crystal & case & method & length of the new oxygen–gallium bond in the reaction product [Å] & length of the new hydrogen–phosphorus bond in the reaction product [Å] \\
\hline
clean GaP(001)-2×4 with mixed dimers & reaction H2O(g) → OH* + H* (dissociative adsorption; OH goes to the Ga atom and H to the P atom) at the two atoms of one dimer (bare Ga and bare P), 2.36 nm² cell & r2SCAN+rVV10 & 1.82 & 1.41 \\